DFT results

1. bare m-HfO$_{2}$(-111) surface, surface Hf atom (bonded to 6 O, and to F of the adsorbate; 1.1 Å below the adsorbate-free surface's top heavy atom) beside intact adsorbed CF4, surface coverage 0.76 nm⁻²: r²SCAN ΔSCF on r²SCAN+rVV10 geometries (remark: its lab check passed, but had no case like this; less sure for a transition metal in a compound) core-level Hf 4f7/2 binding-energy shift (relative to the substrate's own line) 0.29 eV, initial-state part of the Hf 4f7/2 shift (relative to the substrate's own line) 0.20 eV, final-state (screening) part of the Hf 4f7/2 shift (relative to the substrate's own line) 0.09 eV